Calculated properties

polar orthorhombic (Pca21) Hf0.75Zr0.25O2 with Si on 3.12% of the cation sites, stress-free, one quasi-random Hf23Zr8SiO64 cell
functional: r2SCAN+rVV10
Si effective coordination number: 5.3
mean interatomic distance from Si to its bonded neighbors: 1.815 Å
Hf effective coordination number: 6.6
mean interatomic distance from Hf to its bonded neighbors: 2.124 Å
Zr effective coordination number: 6.7
mean interatomic distance from Zr to its bonded neighbors: 2.142 Å